Computed values

An In atom (bonded to 5 O at 2.09 to 2.22 Å) in low-density non-crystalline InGaZnO<sub>4</sub> (mass density 5.24 g/cm³) (quenched sample no. 4, free of defects) was studied in HSE06 on r2SCAN geometries (remark: such values missed their lab check, which had only other elements; a learned potential made the glass), where its ¹¹⁵In NMR quadrupolar coupling parameter C_Q equals 236 MHz.